Simulation summary

HfTi2O in No. 65 by r2SCAN => atomic volume 14.5 A^3/atom
MgFe8Ga2TiO16 in No. 122 by r²SCAN+U => atomic volume 10.8 A^3/atom